When cubic CaMn2Se4 (space group #227) is calculated with vdW-DF (remark: not the ground state), the magnetization M is 1.14 μB per atom.

When the (100) surface plane of monoclinic Co3NiCu2 (space group #12) (6.2 Å film) is calculated with DFT (LDA), the magnetization M is 0.90 μB per atom.

We ran DFT-PBE on the (110) surface plane of L21 MnAu2Al (8.9 Å film) and found that its magnetization M is 1.02 μB per atom.

We ran DFT-PBEsol on YTi2Si2 (space group P-3m1) and found that its magnetization M is 0.33 μB per atom.

When tetragonal Fe2CoNi (space group #123) is calculated with DFT-PBE, the magnetization M is 1.98 μB per atom.

When a sheet of rhombohedral CoO8I2 (space group #148) (2 layers) is calculated with rev-vdW-DF2, the magnetization M is 0.05 μB per atom.

When cubic Na6MnCl8 (space group #225) is calculated with hybrid DFT (HSE06), the magnetization M is 0.33 μB per atom.

We ran DFT-PBEsol on a (110) film of EuO (europium monoxide) (about 9 Å thick) and found that its magnetization M is 3.50 μB per atom.

When the (110) surface plane of B19 TiAu (space group #51) (3.6 Å film) is calculated with RPBE, the magnetization M is 0.70 μB per atom.

We ran DFT (LDA) on a (001) film of Pd (palladium) (about 10 Å thick, with Co for the outermost Pd) and found that its magnetization M is 0.98 μB per atom.

We ran PBE+D3(BJ) on a sheet of Ce2TeI2 (space group R-3m) (2 layers) and found that its magnetization M is 0.48 μB per atom.

We ran DFT-PBE on hexagonal RhCo3 (space group #187) and found that its magnetization M is 1.44 μB per atom.

We ran DFT-PBE on the (110) surface of Fe2CoPd (space group P4/mmm) (3.8 Å film) and found that its magnetization M is 2.00 μB per atom.

We ran DFT (LDA) on rhombohedral ZrVH4 (space group #166) (remark: doubtful) and found that its magnetization M is 0.00 μB per atom.

We ran vdW-DF-C09 on the (11-20) surface plane of rhombohedral AuCrO2 (space group #166) (9.1 Å film) and found that its magnetization M is 0.75 μB per atom.

We ran DFT (LDA) on rhombohedral TiAlO3 (space group #161) and found that its magnetization M is 0.20 μB per atom.

When trigonal RuCoRh (space group #156) is calculated with WC, the magnetization M is 0.45 μB per atom.

When the (101) surface plane of tetragonal SrCo2As2 (space group #139) (11.1 Å film) is calculated with DFT-PBEsol, the magnetization M is 0.00 μB per atom.

We ran DFT-PBEsol on the (11-20) surface plane of hexagonal CoAg (space group #187) (5.3 Å film) and found that its magnetization M is 0.88 μB per atom.

When a sheet of monoclinic Ni3Cl5Br (space group #8) (2 layers) is calculated with vdW-DF2, the magnetization M is 0.67 μB per atom.

When orthorhombic V2TaNbO8 (space group #71) is calculated with DFT-PBEsol, the magnetization M is 0.32 μB per atom.

We ran DFT-PBE on the (100) surface plane of tetragonal TiBrCl (space group #129) (11.5 Å film) and found that its magnetization M is 0.67 μB per atom.

We ran PW91 on pyrolusite (manganese dioxide) (remark: not the ground state) and found that its magnetization M is 1.00 μB per atom.

We ran DFT-PBEsol on a sheet of monoclinic CrBr2 (chromium(II) bromide) (space group #12) (4 layers) (remark: not the ground state) and found that its magnetization M is 1.33 μB per atom.

We ran PBE+U on monoclinic MnFeAl2F10 (space group #12) and found that its magnetization M is 0.64 μB per atom.

We ran revTPSS on a sheet of rhombohedral MnBi2Te4 (space group #166) (1 layer) and found that its magnetization M is 0.71 μB per atom.

We ran DFT (r2SCAN) on the (010) surface plane of orthorhombic ZrTiFe2H2 (space group #38) (6.0 Å film) (remark: doubtful) and found that its magnetization M is 0.38 μB per atom.

We ran RPBE on a sheet of ReCrO6 and found that its magnetization M is 0.03 μB per atom.

When tetragonal MgMnGe (space group #129) is calculated with DFT-PBE, the magnetization M is 0.67 μB per atom.

When a sheet of monoclinic HfVS4 (space group #10) (2 layers) is calculated with PBE+D3(BJ), the magnetization M is 0.17 μB per atom.

When RhCo (space group P-6m2) is calculated with DFT-PBEsol, the magnetization M is 1.16 μB per atom.

We ran r²SCAN+rVV10 on cubic FeRu (space group #227) (remark: not the ground state) and found that its magnetization M is 1.16 μB per atom.